{"compound": "ZrCuKTe₃", "space_group": "Cmcm", "method": "r²SCAN", "volume [Å³ per atom]": 29.8}
{"compound": "GaCdAsS", "space_group": "R3m", "method": "Boltzmann equation in r²SCAN", "share of the lattice thermal conductivity that is tunnelling between modes at 300 K by the Boltzmann equation in r2SCAN [%]": 0.00, "ratio of the best direction's lattice thermal conductivity to the worst's at 300 K by the Boltzmann equation in r2SCAN": 1.21, "lattice thermal conductivity in r2SCAN at 300 K in the worst direction [W/(m K)]": 12.0, "mean width of the phonons, as a share of their frequency, at 300 K by the Boltzmann equation in r2SCAN [%]": 0.90, "mean lattice thermal conductivity at 300 K by the Boltzmann equation in r2SCAN [W/(m K)]": 13.79}
{"compound": "Cu₅LiI₆", "space_group": "C2", "method": "r²SCAN+rVV10", "energy of formation [eV per atom]": -0.36}
{"compound": "NiMgP₂O₇(010) surface", "space_group": "C2", "method": "r²SCAN+U", "surface energy [J/m²]": 0.96}
{"compound": "Ni₂TlSbO₆", "space_group": "R3", "method": "r²SCAN+DMFT at 600 K with no U on the anions", "remark": "as a metal, which may be false", "weight of the conductivity under 0.5 eV by DMFT, as a share of the bands' [%]": 5, "daylight transmittance of a metal's 10 nm film by DMFT [%]": 74, "solar absorptance of a metal's flat surface by DMFT [%]": 81, "absorption coefficient at 633 nm by DMFT [per μm]": 8.4, "reflectance at 633 nm by DMFT [%]": 20, "gap of the paramagnet in DMFT's optics [eV]": 0.0}
{"compound": "BaSi₆ON₈", "space_group": "Imm2", "method": "r²SCAN", "net moment [μB per atom]": 0.00}
{"compound": "Ti2NiSi2", "space_group": "C2/m", "method": "r²SCAN", "net moment [μB per atom]": 0.00}
{"compound": "Sr(N3)2", "space_group": "Fddd", "method": "TASK", "theoretical band gap [eV]": 5.03}
{"compound": "Ti₄InN₃", "space_group": "P6₃/mmc", "method": "r²SCAN", "shear modulus [GPa]": 143, "Young's modulus [GPa]": 348}
{"compound": "Sc₂Y₂Ge₂O", "space_group": "I4/mmm", "method": "HSE", "theoretical band gap [eV]": 0.00}
{"compound": "Li2TiV2O6", "space_group": "C2/m", "method": "r²SCANh", "largest atomic moment [μB]": 1.46, "magnetisation [T]": 0.00, "lead of parallel spins over the best other order [meV per magnetic atom]": -45}
{"compound": "AlY₅Te₄(110) surface", "space_group": "I4/m", "method": "r²SCAN", "work function [eV]": 2.99}